DFT results

GGA-PBEsol run on CaCu5-type LaCu₅ finished: density of states within about 0.2 eV of the Fermi energy = 0.661 states/eV per atom
revPBE run on Ni₃Sb (#194) finished: density of states within about 0.2 eV of the Fermi energy = 0.776 states/eV per atom
rSCAN run on MoPAs (#8), +2.4% uniaxial strain along [100] finished: density of states within about 0.2 eV of the Fermi energy = 0.283 states/eV per atom
GGA-PBE run on PtCuSn2 (P-3m1) finished: density of states within about 0.2 eV of the Fermi energy = 0.392 states/eV per atom, Fermi velocity averaged over the Fermi surface = 8.802 10⁵ m/s, VRH shear modulus G = 32.49 GPa, aggregate Young's modulus Y (VRH) = 87.47 GPa, elastic stiffness c11 = 122.0 GPa, elastic stiffness c12 = 83.60 GPa